Simulation summary

1. MgCrO4 (space group Cmcm, orthorhombic): r2SCAN+SOC valence spin splitting 0.00 meV, valence spin splitting coefficient α 0.00 eV Å, conduction spin splitting 0.00 meV, conduction spin splitting coefficient α 0.00 eV Å
2. LiIn5O8 (space group F-43m): r2SCAN+SOC valence spin splitting 0.00 meV, conduction spin splitting 0.00 meV
3. Re3S4Cl (space group P21/c, monoclinic): r2SCAN+SOC valence spin splitting 0.00 meV, valence spin splitting coefficient α 0.00 eV Å, conduction spin splitting 0.00 meV, conduction spin splitting coefficient α 0.00 eV Å
4. NaNbS6 (space group Cc, monoclinic): r2SCAN+SOC valence spin splitting 2 meV, conduction spin splitting 7 meV
5. LiB2N2H11 (space group P21/c, monoclinic): r2SCAN+SOC valence spin splitting 0.00 meV, valence spin splitting coefficient α 0.00 eV Å, conduction spin splitting 0.00 meV, conduction spin splitting coefficient α 0.00 eV Å
6. C10H16N8O3 (space group I41, tetragonal): r2SCAN+SOC valence spin splitting 0.00 meV, conduction spin splitting 0.00 meV
7. CsRbAu2 (space group Amm2): r2SCAN+SOC valence spin splitting 88 meV, conduction spin splitting 35 meV
8. MgIn2GeN4 (space group I-42m, tetragonal): r2SCAN+SOC valence spin splitting 0.00 meV, conduction spin splitting 0.00 meV
9. Cs2HgO2 (space group I4/mmm): r2SCAN+SOC valence spin splitting 0.00 meV, valence spin splitting coefficient α 0.00 eV Å, conduction spin splitting 0.00 meV, conduction spin splitting coefficient α 0.00 eV Å
10. garnet-type Ca3Sc2Ge3O12: r2SCAN+SOC valence spin splitting 0.00 meV, valence spin splitting coefficient α 0.00 eV Å, conduction spin splitting 0.00 meV, conduction spin splitting coefficient α 0.00 eV Å
11. Na3Sc2SbTe6 (space group C2/m, monoclinic): r2SCAN+SOC valence spin splitting 0.00 meV, valence spin splitting coefficient α 0.00 eV Å, conduction spin splitting 0.00 meV, conduction spin splitting coefficient α 0.00 eV Å
12. SiO2 (space group C2/c, monoclinic): r2SCAN+SOC valence spin splitting 0.00 meV, valence spin splitting coefficient α 0.00 eV Å, conduction spin splitting 0.00 meV, conduction spin splitting coefficient α 0.00 eV Å
13. KAuBr2Cl2 (space group C2/c, monoclinic): r2SCAN+SOC valence spin splitting 0.00 meV, valence spin splitting coefficient α 0.00 eV Å, conduction spin splitting 0.00 meV, conduction spin splitting coefficient α 0.00 eV Å
14. Zn4Ta2O9 (space group P-1, triclinic): r2SCAN+SOC valence spin splitting 0.00 meV, valence spin splitting coefficient α 0.00 eV Å, conduction spin splitting 0.00 meV, conduction spin splitting coefficient α 0.00 eV Å
15. C6H8O3 (space group P21/c, monoclinic): r2SCAN+SOC valence spin splitting 0.00 meV, valence spin splitting coefficient α 0.00 eV Å, conduction spin splitting 0.00 meV, conduction spin splitting coefficient α 0.00 eV Å
16. C12H10Cl2CsN2O4 (space group P-1, triclinic): r2SCAN+SOC valence spin splitting 0.00 meV, valence spin splitting coefficient α 0.00 eV Å, conduction spin splitting 0.00 meV, conduction spin splitting coefficient α 0.00 eV Å
17. Na4Ti5O12 (space group C2/m, monoclinic): r2SCAN+SOC valence spin splitting 0.00 meV, valence spin splitting coefficient α 0.00 eV Å, conduction spin splitting 0.00 meV, conduction spin splitting coefficient α 0.00 eV Å
18. Rb7Au3O2 (space group I4/mmm): r2SCAN+SOC valence spin splitting 0.00 meV, valence spin splitting coefficient α 0.00 eV Å, conduction spin splitting 0.00 meV, conduction spin splitting coefficient α 0.00 eV Å
19. BaZrN2 (space group I-42d, tetragonal): r2SCAN+SOC valence spin splitting 0.00 meV, conduction spin splitting 14 meV
20. CsAu3S2 (space group P-3m1): r2SCAN+SOC valence spin splitting 0.00 meV, valence spin splitting coefficient α 0.00 eV Å, conduction spin splitting 0.00 meV, conduction spin splitting coefficient α 0.00 eV Å
21. CeCuInS3 (space group Cmcm): r2SCAN+SOC valence spin splitting 0.00 meV, valence spin splitting coefficient α 0.00 eV Å, conduction spin splitting 0.00 meV, conduction spin splitting coefficient α 0.00 eV Å
22. Ba2NH (space group R-3m, rhombohedral): r2SCAN+SOC valence spin splitting 0.00 meV, valence spin splitting coefficient α 0.00 eV Å, conduction spin splitting 0.00 meV, conduction spin splitting coefficient α 0.00 eV Å
23. ZrGeTe3Se (space group Cmc21, orthorhombic): r2SCAN+SOC valence spin splitting 17 meV, valence spin splitting coefficient α 0.40 eV Å, conduction spin splitting 8 meV
24. RbPbAuS2 (space group Cmme, orthorhombic): r2SCAN+SOC valence spin splitting 0.00 meV, valence spin splitting coefficient α 0.00 eV Å, conduction spin splitting 0.00 meV, conduction spin splitting coefficient α 0.00 eV Å
25. CaNTe (space group P21/c, monoclinic): r2SCAN+SOC valence spin splitting 0.00 meV, valence spin splitting coefficient α 0.00 eV Å, conduction spin splitting 0.00 meV, conduction spin splitting coefficient α 0.00 eV Å
26. Mg2GeS4 (space group I-42m): r2SCAN+SOC valence spin splitting 9 meV, conduction spin splitting 0.00 meV
27. Rb2AuTaS4 (space group Fddd, orthorhombic): r2SCAN+SOC valence spin splitting 0.00 meV, valence spin splitting coefficient α 0.00 eV Å, conduction spin splitting 0.00 meV, conduction spin splitting coefficient α 0.00 eV Å
28. Bi2Ga2Al2O9 (space group Pbam, orthorhombic): r2SCAN+SOC valence spin splitting 0.00 meV, valence spin splitting coefficient α 0.00 eV Å, conduction spin splitting 0.00 meV, conduction spin splitting coefficient α 0.00 eV Å
29. FrLiI2 (space group P4/nmm, tetragonal): r2SCAN+SOC valence spin splitting 0.00 meV, valence spin splitting coefficient α 0.00 eV Å, conduction spin splitting 0.00 meV, conduction spin splitting coefficient α 0.00 eV Å
30. Sr3Lu2O5Br2 (space group I4/mmm): r2SCAN+SOC valence spin splitting 0.00 meV, valence spin splitting coefficient α 0.00 eV Å, conduction spin splitting 0.00 meV, conduction spin splitting coefficient α 0.00 eV Å
31. SrAl2S4 (space group Fddd, orthorhombic): r2SCAN+SOC valence spin splitting 0.00 meV, valence spin splitting coefficient α 0.00 eV Å, conduction spin splitting 0.00 meV, conduction spin splitting coefficient α 0.00 eV Å
32. LiIO4 (space group P21/c, monoclinic): r2SCAN+SOC valence spin splitting 0.00 meV, valence spin splitting coefficient α 0.00 eV Å, conduction spin splitting 0.00 meV, conduction spin splitting coefficient α 0.00 eV Å